First-principles data

Q: What does r²SCAN+D3(BJ) give for HInKSb (11-20) [No. 160] (6.8 Å thick)?
A: The electron affinity χ is 3.22 eV.

Q: What does LDA give for AlAs2Ga3Sb2 (010) [No. 8] (10.5 Å thick)?
A: The electron affinity χ is 4.38 eV.

Q: What does SG4 give for the (100) surface of RbZnInAs2 [C2/m] (20.2 Å film)?
A: The electron affinity χ is 3.30 eV.

Q: What does PBEsol give for a neutral Te vacancy (V_{Te}) (next to 3 Bi and 3 Sb) in a sheet of BiSbTe3 (20-atom supercell)?
A: The electron affinity χ is 4.41 eV.

Task: estimate the r²SCAN+D4 result for Cd4SeTe4Zn (010) [No. 8] (4.5 Å thick).
Answer: electron affinity χ 3.27 eV

Q: What does r²SCAN give for As4BiLa5 (110) [No. 139] (6.2 Å thick)?
A: The electron affinity χ is 3.50 eV.

Task: estimate the PBEsol result for BaMnP2S8 (10-10) [No. 147] (10.0 Å thick).
Answer: electron affinity χ 5.18 eV

Task: estimate the HISS result for the (110) surface of ZrSnO4 [C2/c] (9.2 Å film).
Answer: electron affinity χ 2.39 eV

Task: estimate the HSE06 result for the (101) surface of Li2O [P42/mnm] (10.0 Å film).
Answer: electron affinity χ 0.83 eV

Experimentally, ZnTe (F-43m) has an electron affinity of 3.5 eV (approximate value).
Q: What does r²SCAN give for the (100) surface of ZnTe [P42/mnm] (18.5 Å film)?
A: The electron affinity χ is 3.45 eV.

Task: estimate the LDA result for BaBiHMg (11-20) [No. 156] (12.0 Å thick).
Answer: electron affinity χ 3.17 eV

Q: What does r²SCAN give for a (010)-oriented surface of potassium cyanide (KCN) [No. 9] (6.5 Å thick)?
A: The electron affinity χ is 0.64 eV.

Q: What does r²SCAN+D3(BJ) give for a two-dimensional structure of Cl2GeY2 [No. 164] (N = 2 layers)?
A: The electron affinity χ is 4.10 eV.

Task: estimate the r²SCAN result for GaInPSb (100) [No. 25] (18.9 Å thick).
Answer: electron affinity χ 4.12 eV

Task: estimate the HSE06 result for Al2As5GaIn2 (010) [No. 44] (8.3 Å thick).
Answer: electron affinity χ 3.84 eV

Task: estimate the optB88-vdW result for GeMg2O8Si2 (001) [No. 12] (15.2 Å thick).
Answer: electron affinity χ 4.31 eV

Q: What does r²SCAN give for Cd3Mg2STe4 (11-20) [No. 160] (4.5 Å thick)?
A: The electron affinity χ is 3.08 eV.

Q: What does HSE06 give for a (311)-oriented surface of radium difluoride (RaF2) [No. 225] (9.5 Å thick)?
A: The electron affinity χ is 1.05 eV.

Task: estimate the BEEF-vdW result for O8SiSrV2 (10-10) [No. 147] (13.8 Å thick).
Answer: electron affinity χ 5.78 eV

Q: What does PBEsol give for a (010)-oriented surface of lutetium disilicate (Lu2Si2O7) [No. 14] (10.6 Å thick)?
A: The electron affinity χ is 2.75 eV.

Task: estimate the r²SCAN+D3(BJ)-ATM result for a neutral F vacancy (Vac_{F}) (site 2 of 3) in a sheet of F8MgO2V2 (26-atom supercell) (remark: doubtful).
Answer: electron affinity χ 6.58 eV

Q: What does r²SCAN give for H2Ra2Te (101) [No. 139] (12.7 Å thick)?
A: The electron affinity χ is 0.55 eV.

Q: What does HSE06 give for NaORb (100) [No. 129] (6.1 Å thick)?
A: The electron affinity χ is 1.22 eV.

Task: estimate the sX-LDA result for a sheet of Hf3Zr2S4Se6 [Cm] (1 layer) (remark: doubtful).
Answer: electron affinity χ 5.38 eV